Simulation summary

Formula & Space group & System & Theory & Remark & Result \\
\hline
monoclinic gallium oxide & - & Al substitutional on Ga, tetrahedral Ga site, neutral, 1e20 defects/cm³, averaged over directions & HSE06 (partly with r2SCAN force constants) + T-matrix and Boltzmann transport & the same calculation in r2SCAN missed its lab check; probably a little high, from the phonon mesh & reduction in lattice thermal conductivity at 300 K 3.6 %; Δ(1/κ) at 300 K 2.3 m K/kW \\
SiMe4 adsorbed on bare monoclinic HfO2(-111) & - & coverage 0.76 per nm², intact & r2SCAN+rVV10 & - & Q$_{Bader}$(adsorbate), net 0.03 e; adsorbate-induced shift of the vacuum level -0.48 eV \\
single In atom on unsupported 1H-phase TaS$_{2}$ monolayer with one Ta atom removed & - & - & rev-vdW-DF2 & not checked against measurements; a trap on the path costs more to leave; the highest hop lies on one face, not in the crossing & E$_{b}$ for penetration through the sheet, from the landing site 0.14 eV \\
surface step cyclo[CH(SiI$_{3}$)CHCHCHCH]* → (Cp)* + SiI$_{3}$* on the Si-terminated C54-TiSi$_{2}$(111) surface & - & - & harmonic transition-state theory on RPBE//rev-vdW-DF2 & the surface itself rearranges; a lower path, on which other bonds change too, may exist & 300 °C reverse rate constant per site at unit coverages, log10(k/s⁻¹) -0.8 \\
Ru & Fm-3m & slip by 1/2[1-10] on (111) & LDA on r2SCAN geometries & not checked against measurements; the true top may lie between two points & γ$_{usf}$, relaxed parallel as well as perpendicular to the slip plane 607 mJ/m² \\
SrTiO$_{3}$ in the perovskite structure with 1 H_i and 1 Ti-site In per 4 f.u. & - & lowest arrangement found, stress-free, space group P1, pseudocubic axes a ≤ b ≤ c, single domain at 0 K and fixed strain & r2SCAN+rVV10 with PBEsol's Born charges and ε∞ & this method missed its lab check; the cell is polar, so this may be a frozen ferroelectric's response; omits the quantum motion that keeps real SrTiO3 non-polar & dielectric constant along b between fields of ±1 MV/cm 107; polarisation response to a 1 MV/cm field along b, in the less polarisable sense 8.71 μC cm⁻²; dielectric energy density at 1 MV/cm applied in the less easily polarised sense of the b axis 3.23 J/cm³; field-induced polarization at 1 MV/cm along b in the softer sense 10.13 μC cm⁻²; dielectric energy density at 1 MV/cm applied in the more easily polarised sense of the b axis 3.57 J/cm³ \\
aqueous GeH(SiH$_{3}$)$_{2}$-SiH$_{3}$ + OH⁻ reaction (Ge–Si cleavage, SiGe cluster model) & - & 3 further explicit waters, etchant at 1 mol/L, direct path with no adduct & ωB97M-V/C-PCM//B3LYP-D4 & this method missed its lab check; the change with temperature is unreliable; ωB97M-V's barriers for Ge and SiGe are far above those from measured etch rates & base-10 logarithm of the per-bond Eyring rate in s⁻¹ at 80 °C and an etchant concentration of 1 mol L⁻¹ -6.8 \\
a-InGaZnO (In:Ga:Zn = 4:2:3) & - & O atom (neighbours Ga at 1.84 Å (which has 4 O), Ga at 1.84 Å (4 O), Zn at 1.99 Å (4 O)), defect-free, quenched sample 3, 1 eV broadening, energy scale calibrated to ZnO's measured peak & r2SCAN with half a core hole & such values missed their lab check; a learned potential made the glass & E$_{onset}$ (O K-edge, σ = 0.25 Mb) 532.79 eV; O K-edge absorption centroid position in the 528–548 eV window 539.08 eV; position of the only O K-edge absorption peak 537.3 eV \\
monoclinic ZrO2 & P21/c & Ti on Zr's site & G₀W₀@r2SCAN + r2SCAN relaxation energies & less sure for a partly filled d or f shell; the host's gap may be too narrow; not converged with the cell's size; not checked against measurements & acceptor ionization energy (0/-) 3.96 eV \\
amorphous SiO$_{2}$ with 4.1 OH/nm² & - & reaction OH* + PhPO3H2 → C6H6O3P* + H2O (PhPO3H2 = phenylphosphonic acid), 1.45 nm² cell, gas at 10 Pa & transition-state theory on rev-vdW-DF2//r2SCAN+rVV10 & this method missed its lab check on sticking probabilities; one patch of a glass that a learned potential made; the slab has a lower form & Arrhenius activation energy E$_{a}$ with the adsorbed state as initial state, T = 250 °C 0.76 eV; log10 of the first-order rate constant for reaction of the adsorbed species, in s⁻¹, at 250 °C 5.1; log10(k$_{rev}$/s⁻¹) at 250 °C 7.4; log10 of the reaction probability at 250 °C -0.5 \\
the aqueous oxidation of the Si-H bond of Si(BH3⁻)(SiH3)(OH)-H (a cluster model of silicon with boron) by HO2⁻ & - & 3 further explicit waters, etchant at 1 mol/L, multistep oxidation & r2SCAN-D4/SMD//B3LYP-D4 & this method missed its lab check; continuum solvation is poor at so high a charge & Gibbs free energy barrier at 25 °C (largest rise from the reactants or any preceding minimum) 53.9 kJ/mol; base-10 logarithm of the per-bond Eyring rate in s⁻¹ at 25 °C and an etchant concentration of 1 mol L⁻¹ 3.3 \\
GeCl4 adsorbed on Si(100)-(2×1), with one Cl on each dimer atom & - & coverage 0.85 per nm², intact & r2SCAN+rVV10 & - & Q$_{Bader}$(adsorbate), net 0.00 e; adsorbate-induced shift of the vacuum level 0.04 eV \\